## wurtzite GaN (space group P63mc), P on N's site next to interstitial Ga, net spin 0 μB at charge +3 and 1 μB at charge +2, in a metastable form at charge +3
DD-r2SCAN results
remark: one charge is never the lowest (negative U); such values missed their lab check
vertical emission energy for radiative capture of an electron by the defect in charge state +3: 0.90 eV
vertical photoionization energy for electron emission from charge state +2: 2.57 eV
Eem for hole capture at q = +2 (vertical, if radiative): 1.12 eV
vertical hole photoionization energy of the defect in charge state +3: 2.79 eV

## amorphous SiO2 with 4.1 OH per nm², etch step (*O)Si(OH)3 + H2O(g) → *OH + Si(OH)4(g) (H2O breaking the last Si-O back bond, with a neighbouring group of the surface as the proton's relay; once the site has reacted with 1 H2O), at a site where one Si atom starts bonded to O at 1.61, O at 1.62, O at 1.63, O at 1.64 Å, 1.45 nm² cell
rev-vdW-DF2//r2SCAN+rVV10 results
remark: not checked against measurements; one patch of a glass that a learned potential made; one site of one small amorphous model; the surface is metastable, as it has a lower form
adsorption energy of the unreacted molecule (negative = exothermic): -0.74 eV

## pristine tungsten (110) substrate, surface W atom (bonded to 10 W, and to B of the adsorbate; level with the adsorbate-free surface's top heavy atom) beside the adsorbed product of the step BCl3 → BCl2* + Cl*, areal coverage of 0.88 per square nanometer
RPBE ΔSCF on r2SCAN+rVV10 geometries results
remark: its lab check passed, but had no case like this; the product may have lower forms
W 4f7/2 binding energy (referenced to the Fermi level, calibrated to one measured line): 30.96 eV
W 4f7/2 core-level shift with respect to the substrate line: -0.43 eV

## two-dimensional MoS₂ monolayer, one impact of a neutral 5 eV O atom, incident along the normal, aimed at a point 0.1 Å from the highest Mo atom, on a line that passes 1.77 Å from S at the top and 1.80 Å from S at the top, slab at 0 K, at the moment of the greatest force on the projectile
r2SCAN+rVV10 on r2SCAN geometries results
remark: not checked against measurements; one trajectory, not a mean
potential energy relative to the slab at rest and the projectile at infinity: 1.76 eV

## vapor-phase conversion of IrH(PF₃)₄ and NH₂ into Ir(PF₃)₄ and NH₃ by an abstraction mechanism
ωB97X-D3(BJ) results
entropy of reaction at 298 K and 1 bar: 3.8 J/(mol K)
ZPE correction to ΔH_rxn: 17.6 kJ mol⁻¹

## amorphous In-Ga-O with In:Ga = 3:1, O atom (bonded to 4 In; to 3 In without the defect; 3.99 Å from the defect) at interstitial H (charge -1; as a hydroxyl; nearest metals In at 2.5 Å, In at 2.6 Å, In at 2.8 Å, In at 3.0 Å and In at 3.3 Å)
HSE06 on r2SCAN geometries results
remark: such values missed their lab check; a learned potential made the glass; it may ionize in a larger cell; metals trap two of the electrons, and in HSE06 such forms are almost never as stable as charge +1
C_Q(¹⁷O): -2.58 MHz

## TaC (tantalum carbide) (space group Fm3̄m, no. 225), dissolved Sn, rich limits from the elemental reference phases or the onset of spontaneous vacancy formation, neglecting secondary compound phases
PBEsol on r2SCAN geometries results
remark: not checked against measurements
equilibrium interstitial diffusion activation energy Q in the Ta-rich limit, measured from its lowest-energy site: 12.22 eV
equilibrium interstitial diffusion activation energy Q in the C-rich limit, measured from its lowest-energy site: 12.65 eV

## amorphous In-Ga-Zn oxide (In:Ga:Zn = 1:4:1), In atom (bonded to 5 O; to 6 O without the defect; 3.96 Å from the defect) at an O vacancy (charge +2; the missing O was bonded to 2 Ga and 1 Zn; nearest metals Zn at 2.0 Å, Ga at 2.4 Å, Ga at 3.0 Å, Zn at 3.5 Å and In at 3.6 Å)
HSE06 on r2SCAN geometries results
remark: such values missed their lab check, which had only other elements; a learned potential made the glass
C_Q(¹¹⁵In): 176 MHz

## polar orthorhombic (Pca21) Hf0.5Zr0.5O2 with Ba on 6.25% of the cation sites and compensating vacancies on 3.12% of the O sites, clamped to the polar phase's (001) plane at +2% biaxial strain, in its own lowest orientation, one quasi-random Hf15Zr15Ba2O62 cell
r2SCAN+rVV10 results
remark: not checked against measurements
ΔE relative to the polar Pca2_1 film: -18.8 meV per formula unit

## rutile (titanium dioxide), ruthenium atom occupying a titanium lattice site, charge -1, spin 1/2, about D2h symmetry, nucleus: O with 2 Ti at 1.93 to 1.94 Å and 1 Ru at 2.00 Å, 2.0 Å from the atom with the most spin, mean of 2 alike
HSE results
isotropic part of the ¹⁷O hyperfine tensor: 2.02 MHz
¹⁷O anisotropic HFCC A_aniso (A∥ = A_iso + 2A_aniso): -5.97 MHz
¹⁷O quadrupole coupling constant: -3.07 MHz
EFG asymmetry parameter η: 0.30
net unpaired spin inside the atomic Voronoi polyhedron: 0.040 electrons
integrated p spin density inside the atomic PAW sphere: 0.021 electrons

## monoclinic hafnium oxide (space group P2₁/c, no. 14), arsenic atom occupying an oxygen lattice site, O site with CN = 3, charge q = +1, As off-site after optimization, akin to a close interstitial–vacancy pair
GGA-PBEsol results
distance r(As–Hf) to the 2nd nearest of the Hf atoms adjacent to As or to its site before relaxation: 2.58 angstrom
spring constant for stretching between arsenic and the 2nd closest hafnium atom adjacent to it or to its initial position: 8.3 eV/Å²
3rd shortest As–O distance, counting neighbors of As and of its unrelaxed position: 3.09 angstrom
radial force constant for the 3rd shortest As–O contact (counting O atoms neighbouring As or its unrelaxed site): 1.7 eV/Å²
As–O distance (4th nearest O among the neighbors of As and of its original site): 3.14 angstrom
stretching constant k(As–O) for the 4th nearest O among atoms neighboring As or its starting site: 1.0 eV/Å²

## 4H-silicon carbide (space group P6₃mc, no. 186), technetium atom occupying a silicon lattice site, 4H polytype, charge 0, spin 1/2, on the quasi-cubic site of Si, about C1 symmetry, nucleus: Tc with 4 C at 1.97 to 2.04 Å, part of the defect and with the most spin
HSE results
net unpaired spin inside the atomic Voronoi polyhedron: 0.828 electrons
s-projected spin magnetization within the atom's PAW sphere: 0.005 electrons
integrated p spin density inside the atomic PAW sphere: -0.003 electrons
atomic d spin population ρd (PAW sphere): 0.761 electrons

## VSi2 (space group P6222), interstitial N, most stable site, N next to 2 Si and 3 V, N taken from N2 gas
r²SCAN results
remark: not checked against measurements
solution energy without ZPE correction: 1.75 eV
heat of solution with zero-point correction: 1.79 eV

## CH2CH adsorbed on Al/Cu-terminated θ-CuAl2(101)
RPBE//rev-vdW-DF2 results
remark: the same calculation in rev-vdW-DF2 missed its lab check
E_f (vs. CH₄(g), H₂(g)): 2.64 eV

## monoclinic ZrO2 (space group P21/c), Ga on Zr's site next to Ti on Zr's site, charge 0, spin 1/2, about C1 symmetry, nucleus: O with 1 Ti at 2.08 Å and 3 Zr at 2.19 to 2.38 Å, 2.47 Å from the atom with the most spin
r2SCAN on HSE06 geometries results
remark: a lower, rearranged state exists
net unpaired spin inside the atomic Voronoi polyhedron: 0.085 electrons

## MgZn₇Se₈ (space group F4̄3m, no. 216), tin atom occupying a selenium lattice site, ordered alloy, 16e site, 4 Zn neighbours at a mean 2.47 Å
r²SCAN results
remark: the spin is unsure
unpaired electron number in the q = +4 state: 0.0
unpaired electron number in the q = 0 state: 2
unpaired electron number in the q = -1 state: 1
unpaired electron number in the q = -2 state: 0.0
Sn local moment for q = 0 (PAW sphere): 0.51 Bohr magnetons

## MgZnO2 (space group Pmc21), Re on Mg's site, an ordered alloy
r²SCAN results
remark: this charge state isn't settled
nearest-neighbor Re-O distance (charge state +2): 1.89 angstrom
off-centre displacement of the Re atom at charge +2: 0.38 angstrom
nearest-neighbor Re-O distance (charge state +1): 1.89 angstrom
off-centre displacement of the Re atom at charge +1: 0.45 angstrom

## Nb (niobium) (space group Im3̄m, no. 229), interstitial F at the 1/2⟨111⟩ 71° mixed dislocation, dislocation with b = 1/2⟨111⟩ lying along ⟨111⟩ in the (110) slip plane, defect–image distance 8.5 Å along the line
RPBE on PBEsol geometries results
remark: the same calculation in r2SCAN missed its lab check in other metals
defect–dislocation binding energy, positive for attraction: 0.68 eV

## [Ca(NO₃)(OH)(H₂O)₅]⁰(aq), distorted pentagonal bipyramidal, singlet, ligand bound by 1 O; ligand, in any protonation state: nitrate
ωB97M-V/SMD//B3LYP-D4 with no outer waters results
Ca–ligand Wiberg bond order (O donor): 0.06
Ca–hydroxido Wiberg BO: 0.08
lowest Ca–O(H2O) WBI: 0.04
highest Wiberg bond index (WBI) between Ca and a coordinated water molecule: 0.06

## amorphous In-Ga oxide (In:Ga = 1:5), O atom (bonded to 3 Ga; 2.76 Å from the defect) at interstitial H (charge -1; as H on metal; nearest metals Ga at 1.5 Å, Ga at 2.7 Å, Ga at 2.9 Å, In at 3.2 Å and Ga at 3.3 Å)
HSE06 on r2SCAN geometries results
remark: such values missed their lab check; a learned potential made the glass; usually not the lowest form at this charge; includes a lasting rearrangement of the glass
C_Q(¹⁷O): 6.11 MHz

## ScAl (space group Pm3̄m, no. 221), potassium atom occupying an aluminum lattice site
r²SCAN results
partial charge on potassium from Bader analysis: 0.44 e
magnetic moment on the K atom: 0 Bohr magnetons
relaxation volume ΔV_rel: 22.8 Å3
minimum K-Sc distance: 3.00 angstrom
minimum K-Al distance: 3.35 angstrom

## gas-phase abstraction Rh(MeCp)(chd) + CH3 → Rh(cyclo[CH2CHCHCHCHCH])(MeCp) + CH4, chd: 1,3-cyclohexadiene
ωB97X-D3(BJ) results
Hirshfeld charge q(Rh) in the first product: 0.30 e
C-H distance (new bond, second product): 1.10 angstrom
Mayer bond order of the new C-H bond in the second product: 1.00
Hirshfeld charge at the C center of the second product: -0.17 e

## MgBr₂ (top)/HfSe₂ (bottom) bilayer with antiparallel alignment and AbC BaC stacking, anion positions in capital letters, lowest plane first, strained to remove the lattice mismatch
r2SCAN+rVV10 results
remark: not checked against measurements
VBM at Γ relative to the vacuum level above: -5.895 eV
VBM weight on layer 1 from the bottom: 100 %
VBM weight on layer 2 from the bottom: 0.00 %
CBM at M vs. vacuum (top surface): -4.875 eV
fraction of the CBM state localized on layer 1 from the bottom: 100 %
fraction of the CBM state localized on layer 2 from the bottom: 0.00 %

## scission of surface-bound RhCl(CO)₂ into surface-bound RhCl(CO) and CO on Rh(211) predosed with Si to 3.7 atoms/nm², supercell area of 1.07 nm²
RPBE//rev-vdW-DF2 results
remark: the top lies below the separated reactants or products
saddle-point energy with respect to the gaseous reactant: -2.86 eV